compound & symmetry & case & method & remark & result \\
\hline
Al₃N₂As & - & (100) surface slab, about 10 Å thick (on the ordered crystal's own axes), with Sb for the outermost As & PBE+D4 & - & electron affinity 3.86 eV \\
NaSrAs(101̄0) surface & P6̄2m & 13.5 Å film & PBE0@PBE & - & calculated band gap 1.69 eV \\
K₂PdCl₄ & P4/mmm & - & GGA-PBEsol & doubtful & hole conductivity effective mass (directional harmonic mean) 2.651 mₑ \\
dhcp Co(101̄0) surface & - & 8.6 Å film & GGA-PBE & - & electronic DOS in a window of about ±0.2 eV centered on the Fermi energy 1.024 states/eV per atom; spin polarization P close to the Fermi level -71.57 %; maximum local spin moment 1.807 μ_B \\